DFT results

GFN1-xTB (tight binding) predicts that fluorite-type CoSi<sub>2</sub> (remark: without LO-TO splitting) has a maximum zone-center phonon frequency (no LO-TO splitting) of 336 cm^-1. rev-vdW-DF2 gives WVS4 (space group P-6m2, #187) (in the WMoS4 lattice) a mean density of states in a window of roughly ±0.2 eV centred on E<sub>F</sub> of 0.322 states/eV per atom, a degree of spin polarisation around E<sub>F</sub> of -37.12 % and a largest single-site spin moment (m<sub>max</sub>) of 0.702 μ_B.